beta-MoSi₂
functional: PET-MAD-S 1.6 (machine-learned potential)
bulk modulus: 169 GPa
measured: MoSi2 (tetragonal, I4/mmm): bulk modulus = 191.8 GPa (sample density 5.991 g/cm3, about 96% dense)

C₄PbSi₃ (space group P3m1, No. 156)
functional: MACE-MPA-0 (machine-learned potential)
bulk modulus: 186 GPa

Re3Fe3Pd2 (space group Amm2)
functional: MACE-MPA-0 (machine-learned potential)
bulk modulus: 199 GPa

AlN
functional: PBEsol
bulk modulus: 202 GPa
measured: bulk modulus = 210 GPa (wurtzite, 300 K)

GeHf₃ (space group Pm3̄n, No. 223)
functional: PBE
bulk modulus: 113 GPa

Co₃Mo (space group Pm3̄m, No. 221)
functional: PBEsol
bulk modulus: 288 GPa

ordered In₀.₄Al₀.₆As₀.₂Sb₀.₈ (space group Imm2, No. 44)
functional: MACE-MPA-0 (machine-learned potential)
bulk modulus: 49 GPa

Hg2CdSeTe2 (space group I-4m2)
functional: SevenNet-l3i5 (machine-learned potential)
bulk modulus: 37 GPa

TaVW₂ (space group Pmmm, No. 47)
functional: PBEsol
bulk modulus: 268 GPa

Hg2SSe (space group Cm)
functional: MACE-MPA-0 (machine-learned potential)
bulk modulus: 43 GPa

As₄Ga₃In₃Sb₂ (space group P3m1, No. 156)
functional: PET-OMat-S (machine-learned potential)
bulk modulus: 47 GPa

wurtzite CdSe (space group P63mc)
functional: PBE+SOC
bulk modulus: 45 GPa
measured: bulk modulus = 55 GPa

Cu₂InO₄Sc (space group P3̄m1, No. 164)
functional: SevenNet-l3i5 (machine-learned potential)
bulk modulus: 126 GPa

Br₆SeTl₂ (space group Fm3̄m, No. 225)
functional: LDA
bulk modulus: 28 GPa

B2 PdCu (space group Pm-3m)
functional: MACE-MPA-0 (machine-learned potential)
bulk modulus: 144 GPa

InP
functional: LDA
bulk modulus: 72 GPa
measured: bulk modulus = 71 GPa (cubic)